Task: estimate the r2SCAN+U result for MgCr2(PO4)2 in P-1.
Answer: hole mass (at 25° from [1−10]) 36 m_e

Task: estimate the r2SCAN meta-GGA result for rhombohedral La3 O8 Rb4 Tl1 in R$\bar{3}$m.
Answer: hole mass (in the ab plane) 2.2 m_e and hole mass (along c) 3.7 m_e

Task: estimate the r2SCAN+U+rVV10 result for tetragonal Br2 F1 Mn1 Tl1 in P4/mmm.
Answer: hole mass (in the ab plane) 0.52 m_e and hole mass (along c) 0.46 m_e

Task: estimate the r2SCAN+U result for orthorhombic F2 La2 Ni1 O3 in Cccm.
Answer: hole mass (along c) 0.70 m_e and hole mass (along a) 1.3 m_e

Q: What does r2SCAN meta-GGA give for trigonal B12 H12 U1 in P31c?
A: The hole mass (in the ab plane) is 7.1 m_e.

Q: What does r2SCAN meta-GGA give for monoclinic Al1 Li1 O6 Si2 in C2/c?
A: The hole mass (at 10° from c) is 1.5 m_e, the hole mass (along b) is 3.8 m_e and the hole mass (at 10° from the normal to the bc plane) is 20 m_e.

Q: What does r2SCAN+rVV10 give for monoclinic Bi1 Ga1 In2 S6 in C2/c?
A: The hole mass (at 6° from a) is 0.86 m_e, the hole mass (at 6° from the normal to the ab plane) is 2.0 m_e and the hole mass (along b) is 2.1 m_e.

Task: estimate the r2SCAN+rVV10 result for monoclinic scandium sesquiselenide in P2$_{1}$/m.
Answer: hole mass (at 17° from a) 0.38 m_e, hole mass (at 17° from the normal to the ab plane) 1.3 m_e and hole mass (along b) 1.5 m_e

Q: What does r2SCAN meta-GGA give for Ca2MgPuO6 in P21/c?
A: The hole mass (along b) is 3.1 m_e, the hole mass (at 10° from the normal to the ab plane) is 3.6 m_e and the hole mass (at 10° from a) is 16 m_e.

Task: estimate the r2SCAN+rVV10 result for orthorhombic As1 Cs1 Li2 in Pmmn.
Answer: hole mass (along a) 0.27 m_e and hole mass (along b) 0.83 m_e

Task: estimate the r2SCAN+rVV10 result for trigonal F6 Hg3 S2 Si1 in P$\bar{3}$m1.
Answer: hole mass (in the ab plane) 3.1 m_e and hole mass (along c) 13 m_e

Q: What does r2SCAN meta-GGA give for Sr5PbO6 in C2/m?
A: The hole mass (at 2° from [10−1]) is 0.98 m_e, the hole mass (at 2° from [101]) is 7.8 m_e and the hole mass (along b) is 19 m_e.

Task: estimate the r2SCAN meta-GGA result for La4O4S3 in Amm2.
Answer: hole mass (along b) 0.84 m_e, hole mass (along c) 4.4 m_e and hole mass (along a) 4.6 m_e

Q: What does r2SCAN+rVV10 give for triclinic C$_{14}$H$_{16}$F$_{3}$NO$_{2}$ in P$\bar{1}$?
A: The hole mass (at 3° from a) is 7.9 m_e, the hole mass (at 20° from b) is 45 m_e and the hole mass (at 7° from the normal to the ab plane) is 50 m_e.

Q: What does r2SCAN+rVV10 give for rhombohedral Ca2 S6 Sr1 U1 in R3?
A: The hole mass (in the ab plane) is 3.9 m_e and the hole mass (along c) is 8.8 m_e.

Task: estimate the r2SCAN meta-GGA result for monoclinic Ca2 O8 Sn2 Ti1 in C2/m.
Answer: hole mass (at 7° from a) 2.0 m_e, hole mass (along b) 3.1 m_e and hole mass (at 7° from the normal to the ab plane) 7.2 m_e

Task: estimate the r2SCAN+rVV10 result for orthorhombic Ca2 Se5 Sn2 in Cmc2$_{1}$.
Answer: hole mass (along a) 0.65 m_e, hole mass (along b) 0.96 m_e and hole mass (along c) 1.2 m_e

Q: What does r2SCAN+rVV10 give for Rb2KCd2Cl7 in I4/mmm?
A: The hole mass (in the ab plane) is 1.3 m_e and the hole mass (along c) is 36 m_e.

Task: estimate the r2SCAN meta-GGA result for trigonal Fr$_{3}$CmSb$_{2}$O$_{6}$ in P$\bar{3}$m1.
Answer: hole mass (in the ab plane) 1.4 m_e and hole mass (along c) 2.8 m_e

Task: estimate the r2SCAN meta-GGA result for Li2CrO4·2H2O in P212121.
Answer: hole mass (along b) 25 m_e and hole mass (along c) 35 m_e

Task: estimate the r2SCAN meta-GGA result for tetragonal Cs2 F8 Pa1 Rb1 in I$\bar{4}$m2.
Answer: hole mass (in the ab plane) 29 m_e

Q: What does r2SCAN+rVV10 give for triclinic C$_{22}$H$_{16}$N$_{2}$O$_{8}$ in P$\bar{1}$?
A: The hole mass (at 3° from [011]) is 8.7 m_e and the hole mass (at 23° from [11−1]) is 47 m_e.

Q: What does r2SCAN+U+rVV10 give for Li2SrMnCl8 in P-1?
A: The hole mass (at 15° from b) is 1.4 m_e, the hole mass (at 16° from the normal to the bc plane) is 4.4 m_e and the hole mass (at 2° from the normal to the ab plane) is 47 m_e.

Q: What does r2SCAN meta-GGA give for monoclinic As1 Hf1 K1 O5 in C2/c?
A: The hole mass (along c) is 0.28 m_e.

Q: What does r2SCAN+rVV10 give for monoclinic As6 Cs3 Pa1 U2 in C2/m?
A: The hole mass (along b) is 1.2 m_e, the hole mass (along a) is 1.6 m_e and the hole mass (normal to the ab plane) is 3.1 m_e.

Q: What does r2SCAN meta-GGA give for SrTm2O4 in Pnma?
A: The hole mass (along c) is 1.6 m_e, the hole mass (along b) is 3.0 m_e and the hole mass (along a) is 4.1 m_e.

Task: estimate the r2SCAN+rVV10 result for monoclinic Au1 I1 K2 in P2$_{1}$/m.
Answer: hole mass (at 2° from the normal to the bc plane) 1.2 m_e, hole mass (along b) 2.9 m_e and hole mass (at 2° from c) 3.3 m_e

Task: estimate the r2SCAN meta-GGA result for tetragonal barium calcium tungsten oxide in I4/m.
Answer: hole mass (in the ab plane) 3.4 m_e and hole mass (along c) 2.6 m_e

Q: What does r2SCAN+rVV10 give for AlPSe2S2 in P222?
A: The hole mass (along a) is 1.0 m_e, the hole mass (along b) is 1.7 m_e and the hole mass (along c) is 4.7 m_e.

Task: estimate the r2SCAN+rVV10 result for orthorhombic Cl3 Cs1 Mo1 O2 in Imma.
Answer: hole mass (along a) 0.49 m_e

Q: What does r2SCAN+rVV10 give for monoclinic Bi2 O1 Sr4 in P2$_{1}$/m?
A: The hole mass (at 7° from [10−1]) is 0.17 m_e, the hole mass (at 21° from the normal to the bc plane) is 1.4 m_e and the hole mass (along b) is 1.8 m_e.

Task: estimate the r2SCAN+rVV10 result for monoclinic Cs3 Li1 S6 Th2 in C2/m.
Answer: hole mass (along b) 2.2 m_e, hole mass (at 5° from a) 2.4 m_e and hole mass (at 5° from the normal to the ab plane) 3.2 m_e